SnVSbO6 (P42nm), 121Sb Mössbauer spectrum by r2SCAN => isomer shift against InSb (Sb) 7.85 mm/s, quadrupole coupling (Sb) -1.98 mm/s, field gradient Vzz (Sb) 4.52 ×10²¹ V/m², field gradient's asymmetry (Sb) 0.60
CuLa₂SbS₅ (Cmc2₁), antimony-121 Mössbauer spectra by r2SCAN => isomer shift against InSb (Sb) -8.09 mm/s, quadrupole coupling (Sb) -2.13 mm/s, field gradient Vzz (Sb) 4.85 ×10²¹ V/m², field gradient's asymmetry (Sb) 0.57
Cu₂Sb₂S₅ (C2/m), antimony-121 Mössbauer spectra by r2SCAN+rVV10 => isomer shift against InSb (Sb) -4.28 mm/s, quadrupole coupling (Sb) 8.89 mm/s, field gradient Vzz (Sb) -20.3 ×10²¹ V/m², field gradient's asymmetry (Sb) 0.03
SnVHf₁₀Sb₄ (I422), antimony-121 Mössbauer spectra by r2SCAN => isomer shift against InSb (Sb) 2.38 mm/s, quadrupole coupling (Sb) -6.13 mm/s, field gradient Vzz (Sb) 14.0 ×10²¹ V/m², field gradient's asymmetry (Sb) 0.67
Ni₃Sb₂Se₂ (C2/m), antimony-121 Mössbauer spectra by r2SCAN => isomer shift against InSb (Sb) -0.96 mm/s, quadrupole coupling (Sb) -5.70 mm/s, field gradient Vzz (Sb) 13.0 ×10²¹ V/m², field gradient's asymmetry (Sb) 0.56
Ba₄Sb₆O₁₉ (I23), antimony-121 Mössbauer spectra by r2SCAN => isomer shift against InSb (Sb) 8.13 mm/s, quadrupole coupling (Sb) -2.04 mm/s, field gradient Vzz (Sb) 4.65 ×10²¹ V/m², field gradient's asymmetry (Sb) 0.77
Cd₂BaSbAs (P3m1), antimony-121 Mössbauer spectra by r2SCAN+rVV10 => isomer shift against InSb (Sb) 0.89 mm/s, quadrupole coupling (Sb) -0.06 mm/s, field gradient Vzz (Sb) 0.139 ×10²¹ V/m², field gradient's asymmetry (Sb) 0.00
Au₄Ag₄Sb (I4/mmm), antimony-121 Mössbauer spectra by r2SCAN => isomer shift against InSb (Sb) -1.92 mm/s, quadrupole coupling (Sb) 5.89 mm/s, field gradient Vzz (Sb) -13.4 ×10²¹ V/m², field gradient's asymmetry (Sb) 0.00